Simulation summary

Crystal; System; Functional; Shortest Ar-Mo distance from the solute [Å]; Bader charge of the Ar solute [e]; Voronoi volume of the Ar solute [Å³]
argon solute at the Σ3[11̄0](111) symmetrical tilt grain boundary in body-centered cubic molybdenum; most stable solute configuration, Γ = 1/0.69 atoms/nm²; r2SCAN; 2.53; -0.25; 18.0